DFT results

DFT (r2SCAN) run on Ta4IrRhCo2 (space group Amm2), in the Zr4IrRhCo2 lattice finished: magnetic moment = 0.46 μB per atom
WC run on UCo2Ge2 (space group I4/mmm), under biaxial strain of +2.4% in the (001) plane, other dimensions fixed (remark: doubtful: the cells may be in different spin or electronic states, so their differences needn't come from the stated change) finished: magnetic moment = 0.00 μB per atom
r²SCAN+SOC run on SrMoF6 (space group Fm-3m) finished: magnetic moment = 0.25 μB per atom
AM05+U run on DyCsSe2 (space group R-3m) (remark: doubtful: the run may have ended in a false, metastable or unconverged electronic or spin state) finished: magnetic moment = 1.24 μB per atom
BLYP run on Mn4Fe (space group I4/m) finished: magnetic moment = 1.13 μB per atom
hybrid DFT (HSE06) run on Sr2MnNbO6 (space group Fm-3m), relaxed from Fm-3m finished: magnetic moment = 0.40 μB per atom
LDA+U run on CuSnO3 (space group R-3) finished: magnetic moment = 0.20 μB per atom
SCAN run on antiperovskite FeCo3N, uniaxial strain ∥ [110]: +2.4% finished: magnetic moment = 1.59 μB per atom